Calculated properties

Sn2Se3 (tin sesquiselenide) [C2/m, #12] was studied in r2SCAN-L, where its density of states within about 0.4 eV of the Fermi level equals 0.424 states/eV per atom. CsRbLi4AsP [Pmm2] was studied in r2SCAN+rVV10, where its theoretical band gap equals 1.11 eV.